Calculated properties

crystal  space group  theory  reflectivity (450 nm) [%]  reflectivity (550 nm) [%]  reflectivity (633 nm) [%]  reflectivity (650 nm) [%]
Y3Pt4In4  Immm  r²SCAN  51  49  54  56
GePtSc  P6$_{3}$mc  r²SCAN  46  45  39  37
AuInMg$_{3}$  C2/m  r²SCAN  76  73  68  67
Ca$_{8}$In$_{2}$Ir  C2/m  r²SCAN  51  54  57  57
Y2Co2Ag  P4/mbm  r²SCAN  53  53  55  56
BaPd2GeSe4  I-42m  r2SCAN+rVV10  22  29  33  36
Al$_{3}$Hf$_{2}$Ta$_{2}$  P6/mmm  r²SCAN  60  62  62  63
FeSi$_{2}$Tb$_{2}$  C2/m  r²SCAN  43  46  48  49
WCrIr6  P-6m2  r²SCAN  62  60  58  58
Al$_{8}$Pd$_{3}$Y$_{3}$  C2/m  r²SCAN  52  55  58  59
Ba$_{3}$O$_{7}$Sc$_{2}$  I4/mmm  r²SCAN  5  4  6  6
Ga$_{3}$LaZn$_{3}$  P2$_{1}$/m  r²SCAN  63  64  64  64